DFT results

[r2SCAN+rVV10] 1:2 ordered perovskite Ba3MgNb2O9(01-11) covered by B1 ErAs(100) (remark: this method failed a lab check: work of separation): work of separation = 1.57 J/m²
[r2SCAN+rVV10] Pm-3m NbIr3(111) on R-3m MgB9N(0001) (remark: this method failed a lab check: work of separation): work of separation = 5.92 J/m²
[r2SCAN+rVV10] Cd(0001)/MnP-structured NiGe(011) stack: work of separation = 1.38 J/m², work of adhesion (at most twice the metal's surface energy) = 0.92 J/m², contact angle = 0 degrees, spacing = 2.02 Å
[r2SCAN+rVV10] trigonal CaSb2O6(10-12) covered by tetragonal Cu2WS4(001): work of separation = 0.32 J/m², shortest distance across = 2.90 Å, interface dipole = -0.72 eV
[r2SCAN+rVV10] monoclinic ScAl3N4(010) [wurtzite (11-20)] covered by anosovite-type Ta3N5(110): work of separation = 1.95 J/m², shortest distance across = 1.86 Å, interface dipole = 1.37 eV
[r2SCAN+rVV10] orthorhombic SrBi2Ta2O9(110) covered by cubic NiAl(110) (remark: this method failed a lab check: work of separation): work of separation = 1.10 J/m²
[r2SCAN+rVV10] Cr(110)/orthorhombic perovskite-structured LaScO3(001) stack (remark: this method failed a lab check: a work of adhesion's change between two substrates): work of separation = 2.06 J/m², work of adhesion (at most twice the metal's surface energy) = 2.06 J/m², contact angle = 110 degrees
[r2SCAN+rVV10] tetragonal ZnSnAs2(100) covered by cubic RbMnF3(100): work of separation = 0.63 J/m², shortest distance across = 2.11 Å, interface dipole = 0.33 eV